{"formula": "amorphous InGaO_x (In/Ga = 1/2)", "case": "O atom (neighbours Ga at 2.02 Å (which has 5 O), In at 2.07 Å (5 O), In at 2.11 Å (5 O), Ga at 2.20 Å (5 O); 2.73 Å from the defect) at an O vacancy (charge 0; the missing O was bonded to 2 In and 2 Ga; nearest metals Ga at 1.5 Å, In at 1.9 Å, In at 2.3 Å, Ga at 2.5 Å and Ga at 3.4 Å), 1 eV broadening applied, energy calibrant: measured ZnO peak", "xc": "r2SCAN with half a core hole", "remark": "not checked against measurements; a learned potential made the glass", "O K-edge absorption intensity at the top of peak 1 of 3 (as a cross section) [Mb]": 0.93, "peak absorption cross section at the oxygen K edge (2nd peak out of 3) [Mb]": 0.83, "oxygen K-edge X-ray absorption cross section at peak 3 of 3 [Mb]": 1.02}
{"formula": "ZnSe (F-43m) at a substitutional N doping level of 3.4×10²⁰ cm⁻³ (Se-site dopant fraction x = 1.56%)", "case": "periodically doped with neutral impurities, r2SCAN cell parameters from before doping, excluding SOC", "xc": "DFT (r2SCAN)", "remark": "the same calculation in HSE06 missed its lab check", "computed ΔEg on doping (host-like band edges) [eV]": -0.074}